Calculated properties

HfTi$_4$Bi$_4$ in I4/m, #87 by r2SCAN → ρλ figure of merit along the worst transport axis 69.9 ×10⁻¹⁶ Ω m², current spin polarization -29 %
YPd$_5$S in P4/mmm, #123 by r2SCAN → plasma energy ħω_p 2.95 eV, r.m.s. Fermi speed 2.94 ×10⁵ m/s, λ × ρ$_0$ 19.4 ×10⁻¹⁶ Ω m², lowest free-carrier plasma energy 2.86 eV, ħω_p (max) 2.99 eV, ρ$_{0λ}$ along the best axis 18.0 ×10⁻¹⁶ Ω m²
NaPdO(AsO$_4$) in C2/c, #15 by r2SCAN → net magnetic moment μ 0.00 μ_B/atom
Sc$_3$Ga$_4$ in I4/mmm, #139 by r2SCAN → volume per atom 19.1 Å³ per atom
magnesium cyanamide in Pnma, #62 by r2SCAN → closest C–N contact distance 1.22 Å, closest Mg–N contact distance 2.18 Å
Ra2PaAmO6 in Fm-3m by r2SCAN → energy separation to the next valence band of the same spin 0.00 eV
FrLiSnF$_6$ in P312, #149 by r2SCAN → EFG V$_{zz}$ (Sn) 1.01 ×10²¹ V/m², asymmetry parameter η of the Sn EFG tensor 0.00, EFG V$_{zz}$ (F) 10.4 ×10²¹ V/m², asymmetry parameter η of the F EFG tensor 0.12
Y$_2$Pt$_3$GaAl$_4$ in P$\bar{4}$m2, #115 by r2SCAN → Y 4d PDOS at E$_F$ (states/eV/Y atom) 0.97, Pt 5d PDOS at E$_F$ (states/eV/Pt atom) 0.27, Ga 4s PDOS at E$_F$ (states/eV/Ga atom) 0.045, Ga 4p PDOS at E$_F$ (states/eV/Ga atom) 0.26, Al 3p PDOS at E$_F$ (states/eV/Al atom) 0.50
barium zirconium selenide in Pnma, #62 by r2SCAN+rVV10 → Zr NQCC (absolute value) 16.2 MHz, highest pure quadrupole resonance frequency of zirconium 4.67 MHz
MgNi$_3$ in R$\bar{3}$m, #166 by r2SCAN → logarithmic volume derivative of the magnetic moment 2.11, hydrostatic bulk modulus 145 GPa
strontium gallate in P2$_1$/c, #14 by r2SCAN → 11 component of the elastic stiffness tensor in Voigt notation 116 GPa, 12 component of the elastic stiffness tensor in Voigt notation 50.1 GPa, 13 component of the elastic stiffness tensor in Voigt notation 57.0 GPa, 22 component of the elastic stiffness tensor in Voigt notation 139 GPa, 23 component of the elastic stiffness tensor in Voigt notation 63.2 GPa, 33 component of the elastic stiffness tensor in Voigt notation 162 GPa
Ba$_3$Pd$_7$Ge$_4$ in C2/m, #12 by r2SCAN → Ge 4p orbital occupancy per atom 3.1, occupied Ge 4p band center relative to the Fermi level -2.96 eV
Pd$_2$Au$_5$In$_4$ in P2/m, #10 by r2SCAN → real part ε$_1$ of the complex permittivity for 633 nm light -19, ε$_2$ at 633 nm 15
Ta$_2$Mn$_3$Ge in P6$_3$/mmc, #194 by r2SCAN → max. atomic-sphere spin moment m$_s$ 2.18 μ_B, energy by which the best altermagnetic configuration is favored over the best non-altermagnetic one -13 meV per magnetic atom
Ti$_8$CN$_4$ in P$\bar{4}$m2, #115 by r2SCAN → volume per atom 11.7 Å³ per atom
Pd$_3$Au$_2$Zn in Cmmm, #65 by r2SCAN → Bader volume averaged over Pd sites 15.6 Å^3, Bader volume averaged over Au sites 17.7 Å^3, Bader volume averaged over Zn sites 11.0 Å^3